{"formula": "BAs", "sg": "No. 216", "case": "N substituting for As at the As core of a 90° Shockley partial, Burgers vector 1/6⟨112⟩, line along ⟨110⟩, glide plane (111), core structure: glide set, with the double-period reconstruction, one defect per 13.5 Å of line", "xc": "r²SCAN", "dNN(N) at the dislocation core, q = -2 [angstrom]": 1.44, "Löwdin Q(N), core site, charge state -2 [e]": -0.39, "distance of the lowest-energy site from the dislocation core centre, charge state -2 [angstrom]": 1.0, "percentage excess in Voronoi volume, in the pristine core, at its preferred site in charge state -2 [%]": 10.3}
{"formula": "ZnS", "sg": "F-43m", "case": "N on S's site at the Zn core of the 30° Shockley partial, Burgers vector 1/6⟨112⟩, line along ⟨110⟩, glide plane (111), core structure: glide set, unreconstructed, one defect per 15.2 Å of line", "xc": "r²SCAN", "dNN(N) at the dislocation core, q = -1 [angstrom]": 1.88, "Löwdin Q(N), core site, charge state -1 [e]": -1.65, "distance of the lowest-energy site from the dislocation core centre, charge state -1 [angstrom]": 2.4, "percentage excess in Voronoi volume, in the pristine core, at its preferred site in charge state -1 [%]": -1.8}
{"formula": "SiC", "sg": "F-43m", "case": "N on Si's site at the Si core of the Lomer edge dislocation, Burgers vector 1/2⟨110⟩, line along ⟨110⟩, glide plane (001), core structure: 5/7 ring, one defect per 12.3 Å of line", "xc": "r²SCAN", "remark": "the crystal between the cell's cores is strongly sheared", "dNN(N) at the dislocation core, q = +1 [angstrom]": 1.59, "Löwdin Q(N), core site, charge state +1 [e]": -0.14, "distance of the lowest-energy site from the dislocation core centre, charge state +1 [angstrom]": 2.6, "percentage excess in Voronoi volume, in the pristine core, at its preferred site in charge state +1 [%]": 13.5}